Calculated properties

Si, complex formed by substitutional B and substitutional Se (B_Si–Se_Si), charge 0, spin 1/2, about Cs symmetry, nucleus: Si with 4 Si at 2.36 to 2.37 Å, 8.09 Å from the atom with the most spin; r²SCAN on HSE06 geometries (remark: probably depends on the cell's size); net spin on the atom (in its Voronoi cell): 0.006 electrons
polar orthorhombic HfO2 (Pca2_1, #29), substitutional Sr impurity at the Hf site (Sr_Hf), charge -1, spin 1/2, about C1 symmetry, nucleus: Hf with 7 O at 2.02 to 2.27 Å, 4.0 Å from the atom with the most spin; r²SCAN on HSE06 geometries (remark: this charge is never the stable one; the electron may be partly the host's own); net spin on the atom (in its Voronoi cell): 0.008 electrons
4H-SiC (P63mc), Ag on Si's site, 4H polytype, charge +1, spin 1, on the hexagonal site of Si, about C1 symmetry, nucleus: C with 4 Si at 1.87 to 1.89 Å, 2.9 Å from the atom with the most spin; r²SCAN on HSE06 geometries; net spin on the atom (in its Voronoi cell): 0.044 electrons
zircon-type HfSiO4, complex formed by a substitutional Al impurity at the Si site and a substitutional P impurity at the Si site (Al_Si–P_Si), charge +1, spin 1/2, about Cs symmetry, nucleus: Hf with 8 O at 2.10 to 2.33 Å, 2.33 Å from the atom with the most spin; PBEsol on HSE06 geometries; net spin on the atom (in its Voronoi cell): -0.007 electrons
baddeleyite (ZrO2), complex formed by a substitutional Si impurity at the Zr site and a substitutional Ti impurity at the Zr site (Si_Zr–Ti_Zr), charge -1, spin 1/2, about C1 symmetry, nucleus: Si with 4 O at 1.64 to 1.71 Å and 1 Ti at 2.84 Å, part of the defect, 2.84 Å from the atom with the most spin; r²SCAN on HSE06 geometries; net spin on the atom (in its Voronoi cell): 0.001 electrons